Calculated properties

Crystal; Case; Theory; Remark; Result
single substitutional O impurity in the surface plane of Ir(100); O moves off-site on relaxation; r2SCAN+rVV10 on rescaled rev-vdW-DF2 geometries; "the same calculation in rev-vdW-DF2 missed its lab check on pure metals; the real surface reconstructs, unlike this one; metastable, as the impurity lies lower away from the site"; "substitution energy (O taken from gaseous H2O minus H2, Ir returned to solid Ir) 1.00 eV; segregation energy (from the like site 3.8 Å deep, negative if this site is favored) -3.41 eV"
Na substituting for W in amorphous WN; mean of the per-site values; r2SCAN; "not checked against measurements; a learned potential made the glass"; substitution energy (against bulk Na and bulk W) 0.21 eV
Ni_Cu defect 3.5 Å beneath the Al-terminated (001) surface of θ-CuAl2; -; r2SCAN+rVV10 on rescaled rev-vdW-DF2 geometries; the same calculation in rev-vdW-DF2 missed its lab check on pure metals; substitution energy (Ni taken from ferromagnetic solid Ni, Cu returned to solid Cu) -1.02 eV
Hf in place of one Co atom in the top plane of the ferromagnetic Co(0001) surface; -; BEEF-vdW on rescaled rev-vdW-DF2 geometries; the same calculation in rev-vdW-DF2 missed its lab check on pure metals; "substitution energy (Hf taken from solid Hf, Co returned to ferromagnetic solid Co) -0.52 eV; segregation energy (from the like site 4.0 Å deep, negative if this site is favored) -0.58 eV"
Sb in place of one Al atom 5.5 Å below the Al-terminated γ-TiAl(110) surface; indices of the four-atom cell; RPBE on rescaled rev-vdW-DF2 geometries; the same calculation in rev-vdW-DF2 missed its lab check on pure metals; substitution energy (Sb taken from gaseous SbH3 minus 3/2 H2, Al returned to solid Al) -0.62 eV
one P-for-Si substitution 4.4 Å deep in tetragonal MoSi2(112) with Si termination; -; BEEF-vdW on rescaled rev-vdW-DF2 geometries; the same calculation in rev-vdW-DF2 missed its lab check on pure metals; substitution energy (P taken from gaseous PH3 minus 3/2 H2, Si returned to solid Si) -0.10 eV
Ti_Al in RuAl(100) (Al termination, depth 5.8 Å); -; r2SCAN+rVV10 on rescaled rev-vdW-DF2 geometries; the same calculation in rev-vdW-DF2 missed its lab check on pure metals; substitution energy (Ti taken from solid Ti, Al returned to solid Al) -0.71 eV
Sb in place of one Al atom 1.1 Å below the Al-terminated Al3Ta(110) surface; Sb relaxes off the site; RPBE on rescaled rev-vdW-DF2 geometries; the same calculation in rev-vdW-DF2 missed its lab check on pure metals; "substitution energy (Sb taken from gaseous SbH3 minus 3/2 H2, Al returned to solid Al) -0.22 eV; segregation energy (from the like site 4.0 Å deep, negative if this site is favored) -1.16 eV"
Si in place of one Ti atom in the top plane of the Ti(0001) surface; -; rev-vdW-DF2; "this method missed its lab check on pure metals; magnetic, but relaxed without spin"; "substitution energy (Si taken from solid Si, Ti returned to solid Ti) -2.07 eV; segregation energy (from the like site 4.5 Å deep, negative if this site is favored) -0.32 eV"
F in place of one N atom 4.3 Å below the TiN(100) surface; -; rev-vdW-DF2; this method missed its lab check on pure metals; substitution energy (F taken from gaseous HF minus ½ H2, N returned to gaseous NH3 minus 3/2 H2) 1.74 eV
single Ga-for-Sc substitution 0.2 Å under the mixed Al–Sc termination of Al3Sc(111); -; rev-vdW-DF2; this method missed its lab check on pure metals; "substitution energy (Ga taken from gaseous GaH3 minus 3/2 H2, Sc returned to solid Sc) 0.18 eV; segregation energy (from the like site 4.9 Å deep, negative if this site is favored) -1.09 eV"
substitutional Al at the Nb site 3.3 Å below the Si-terminated NbSi2(10-12) surface; -; rev-vdW-DF2; this method missed its lab check on pure metals; "substitution energy (Al taken from solid Al, Nb returned to solid Nb) 2.62 eV; segregation energy (from the like site 4.1 Å deep, negative if this site is favored) -0.42 eV"